cyclo[CH(O)CH₂CH₂CHCHCH]_ad + O_ad → cyclo[CCH(O)CH₂CH₂CHCH]_ad + OH_ad on the (101̄1) surface of Ru; optB88-vdW//rev-vdW-DF2 (remark: the same calculation in rev-vdW-DF2 missed its lab check); E_act vs. separately adsorbed reactants 1.29 eV
(001)-oriented ferroelectric BaTiO₃ film (P4mm) sandwiched between short-circuited cobalt-terminated CoAl(001) electrodes, film: 17 cation layers, termination: BaO, electrodes: CoAl (CsCl prototype) strained to the film, model: abrupt single-domain; spin-polarized r2SCAN+rVV10 on geometries relaxed without spin (remark: the same calculation in HSE06 missed its lab check; sensitive to spin; carriers spilled into the film in r2SCAN+rVV10, so barriers and fields reflect a pinned band edge, not the interface); φBn at the interface where P points from the electrode into the film 0.18 eV; n-type Schottky barrier with polarisation pointing towards the interface -0.13 eV; hole barrier height for polarization directed away from the interface 2.03 eV; hole Schottky barrier height with polarization pointing toward the interface 2.34 eV
niobium (Im3̄m), freestanding 2.97-nm-thick (111)-oriented thin film, 31-atomic-layer film with current flowing along [101̄] at 300 K; RPBE on rescaled r2SCAN geometries (remark: not checked against measurements; a slightly lower magnetic state may exist); ballistic conductance per unit width for a Fermi level shift of -0.2 eV 34.7 G₀/nm; ballistic conductance per unit width for a Fermi level shift of -0.1 eV 31.7 G₀/nm; ballistic conductance per unit width for a Fermi level shift of +0.1 eV 26.7 G₀/nm; ballistic conductance per unit width for a Fermi level shift of +0.2 eV 24.6 G₀/nm
clean W(110), HfCl4 adsorbed on a full inhibitor layer of CF3COOH (bound by CF3COOH → C2OF3* + O* + ½ H2; 3.4 per nm²), less one molecule per cell,, 1.48 nm² supercell; r2SCAN+rVV10; nearest-neighbor distance from the molecule's Hf to inhibitor O 2.27 angstrom; shortest adsorbate–surface Cl–W distance (Cl of the adsorbate, W of the surface) 2.59 angstrom; Hf height of the precursor above the pristine layer's top heavy atom -1.1 angstrom; net Bader charge of the adsorbed molecule -0.03 e
wurtzite-structure AlN with 8.33% of its cation sites occupied by Lu, film orientation (0001), +2% biaxial strain, Al₄₄Lu₄N₄₈ simulation cell, one quasi-random structure; HSE06 on r2SCAN+rVV10 geometries (remark: this method missed its lab check); computed bandgap (counting any defect levels) 4.86 eV
HNMe2 adsorbed on amorphous Si2N2O with 1.7 NH2, 3.4 OH and 3.4 NH per nm², intact molecule, surface coverage 0.85 nm^-2; RPBE-D3//r2SCAN+rVV10 (remark: not checked against measurements; one small patch, and a learned potential made the glass; the surface is metastable, as it has a lower form); energy of adsorption, negative when adsorption is favorable -0.74 eV
CCCC(ads) → CCC(ads) + C(ads) on Si-terminated Mo₃Si(110); optB88-vdW//rev-vdW-DF2 (remark: the same calculation in rev-vdW-DF2 missed its lab check); barrier height from the adsorbed reactant to the transition state 1.87 eV
the reaction SiI2N(C(CH3)(NCH3))(CH3)* → SiIN(C(CH3)(NCH3))(CH3)* + I* on Si-terminated MnP-type RhSi(011) (axes b < a < c); RPBE//rev-vdW-DF2 (remark: the saddle has no imaginary mode on a rigid slab; the top lies below the separated reactants or products); barrier height from the adsorbed reactant to the transition state -0.01 eV
amorphous indium-zinc oxide (1:5 In:Zn), O atom (bonded to 4 Zn; 3.21 Å from the defect) (the lower in coupling of 2 such) at an O vacancy (charge 0; the missing O was bonded to 4 Zn; nearest metals Zn at 1.7 Å, Zn at 1.9 Å, Zn at 2.1 Å, Zn at 2.8 Å and Zn at 2.9 Å); HSE06 on r2SCAN geometries (remark: such values missed their lab check; a learned potential made the glass; it may ionize in a larger cell; the sign means little, as η is near 1); oxygen-17 quadrupolar coupling C_Q 1.98 MHz
4H-SiC(0001) surface with one OH bonded to each topmost Si atom, N atom (in C8H25HfN4; bonded to H, 2 C and Hf; donating 2 H bonds to O) of reacted Hf(NMe2)4 (turned into C8H25HfN4 (with H from the slab, on O)), adsorption density 1.02 nm⁻²; r2SCAN ΔSCF on r2SCAN+rVV10 geometries (remark: not checked against measurements; an idealized termination; other products may be lower); N 1s binding energy shift relative to N bonded to 2 C and one Hf in gas-phase TDMAH 2.01 eV; N 1s core-level shift in the initial-state approximation, referenced to N bonded to 2 C and Hf in gas-phase Hf[N(CH3)2]4 2.55 eV; screening component of ΔEB(N 1s) vs. N bound to 2 C and Hf in TDMAH vapor -0.54 eV
Ti(N(CH3)2)4 adsorbed on Si-terminated C54-TiSi2(111); rev-vdW-DF2 (remark: this method missed its lab check on binding energies); harmonic Gibbs free energy of adsorption at 10 Pa and 200 °C 0.04 eV; harmonic Gibbs free energy of adsorption at 10 Pa and 300 °C 0.41 eV; harmonic Gibbs free energy of adsorption at 10 Pa and 400 °C 0.78 eV
α-cristobalite SiO₂(101) surface with 4.9 single silanol groups per nm², surface O atom (bonded to Si, and to Hf of the adsorbate; 0.4 Å below the adsorbate-free surface's top heavy atom) beside the adsorbed product of the step Hf-O-H* + TiCl4 → Hf-O-TiCl3* + HCl (earlier: HfCl4 binds at O-H and loses Cl as HCl, then H2O replaces the grafted group's Cl with OH, releasing HCl (three times)), adsorption density 0.61 nm⁻²; r2SCAN ΔSCF on r2SCAN+rVV10 geometries (remark: its lab check passed, but had no case like this; the product may have lower forms); O 1s XPS binding energy referred to the vacuum level of the surface before adsorption and calibrated to a single measured peak 537.43 eV; ΔBE(O 1s) vs. the substrate peak -0.54 eV; initial-state part of BE(O 1s) − BE(substrate O 1s) 0.09 eV; final-state contribution to the O 1s core-level shift relative to the substrate peak -0.63 eV
C at the Σ13 (431)[1̄11] symmetric tilt grain boundary in bcc Mo, solute concentration at the boundary of 1 atom/1.01 nm²; r2SCAN meta-GGA (remark: only its sign was checked against measurements); effect of solute on work of separation, per solute atom, Rice-Wang (positive = cohesion-enhancing, negative = embrittling), without solute rearrangement to other surface sites 0.24 eV; change in the Griffith work of interfacial separation due to the solute (solute left at the site where cleavage finds it) 0.04 J/m2
amorphous oxide with a metal composition of In:Ga:Zn = 10:1:1, In atom (bonded to 5 O at 2.07 to 2.28 Å) (the lower in coupling of 2 such), defect-free quenched configuration #1; r2SCAN meta-GGA (remark: such values missed their lab check, which had only other elements; a learned potential made the glass); ¹¹⁵In quadrupolar coupling constant C_Q 138 MHz; electric field gradient asymmetry parameter 0.49
H₃PO₄-promoted Si–N hydrolysis of the silicon nitride model cluster Si(NH₂)₂(OH)-NHSiH₃ in water, 3 extra explicit H2O, [etchant] = 1 M, associative pathway; B3LYP-D4/C-PCM (remark: this method missed its lab check; probably overstates the barrier, as another protonated group would leave first; ωB97M-V's Si-N barriers are far below those from measured etch rates); ΔG at 25 °C from the lower to the upper of the two points defining the ωB97M-V barrier 42.3 kJ mol⁻¹
S vacancy near the interface of amorphous Al₂O₃ on single-layer MoS₂, 1.5 Å into the 2D MoS₂ monolayer from interface 2, 3 Mo nearest neighbours; HSE06+D3(BJ) (remark: one site in one model; a broken-symmetry spin state); total spin moment in charge state -1 1 Bohr magnetons; nearest Mo–Mo spacing across the vacancy for q = -1 3.09 angstrom; largest atomic Hirshfeld spin population, on Mo, charge state -1 0.65 Bohr magnetons